half-Heusler ThPtSn / r2SCAN meta-GGA / magnetic moment 0.00 μB/atom
Cu1 Li1 S3 Zr1 in Cmc21, orthorhombic / r2SCAN meta-GGA / ΔEf -1.38 eV/atom
Rb6Hg3Ge4O12 in P1 / an independent-particle absorption spectrum (r²SCAN, shifted to HSE06's gap) / birefringence at 589 nm 0.187 / index of refraction at 589 nm 1.93 / calculated energy of the absorption threshold above the fundamental gap 0.08 eV
As2 C1 O5 in P212121, orthorhombic / r²SCAN+rVV10 / ΔEf -1.29 eV/atom
Be2 P2 Sc1 in P-3m1, trigonal / DFT (PBE) / volume 14.1 Å³/atom
Ca1 N2 Th1 in R-3m, rhombohedral / r2SCAN meta-GGA / magnetic moment 0.00 μB/atom
Ir1 Li1 in P-6m2, hexagonal / DFT (PBEsol) / 300 K resistivity of 8-nm-wide square nanowires calculated with spin-orbit interaction 15.5 micro-ohm cm
BaIrAs in P63/mmc / r²SCAN+rVV10 / transport spin polarisation Pt (negative for minority spin) 0.0 % / square root of the Fermi-surface average of v_F² 4.67 10⁵ m/s / smallest principal value of the plasma frequency tensor 1.75 eV / resistivity–MFP product 14.0 10⁻¹⁶ Ω m² / best-axis resistivity scaling figure of merit ρ0 × λ 10.2 10⁻¹⁶ Ω m² / product of bulk resistivity and mean free path along the least favourable axis 52.1 10⁻¹⁶ Ω m²
1T-Nb2CS2 / linear response in PBEsol / electron-phonon coupling constant λ 0.46
Au1 Br1 in Cmme, orthorhombic / r²SCAN, averaged at 300 K / average effective mass of holes 0.55 m_e
P4 Pd1 Si3 in I-42m, tetragonal / r²SCAN+rVV10 / magnetic moment 0.00 μB/atom
B1 Co1 N1 Y1 in P4/nmm, tetragonal / r2SCAN meta-GGA / calculated density 6.40 g/cc / E_hull (compound itself excluded from the hull) -6 meV atom⁻¹ / crystal binding energy relative to isolated atoms 6.11 eV/atom / DOS at the Fermi level 0.23 per eV per atom